DFT results

crystal; case; method; remark; core-level Al 2p3/2 binding energy (from the vacuum level of the adsorbate-free surface, calibrated to one measured line) [eV]
amorphous Al2O3 with 7.2 F per nm²; "surface Al atom (bonded to 2 F and 3 O; 1.6 Å below the adsorbate-free surface's top heavy atom; one of 2 alike) beside reacted BCl3 (split into BCl2 (on O) and Cl (on Al)), coverage 0.90 per nm²"; r²SCAN ΔSCF on r²SCAN+rVV10 geometries; "its lab check passed, but had no case like this; one small patch, and a learned potential made the glass; the surface is metastable, as it has a lower form; its calibration, in a metal, may not carry over; other products may be lower"; 81.98